First-principles data

## MnTi3(PO4)6 [R3, #146]
r²SCAN+U results
elastic constant C12: 8.3 GPa
elastic constant C44: 57.1 GPa
elastic constant C14: -8.8 GPa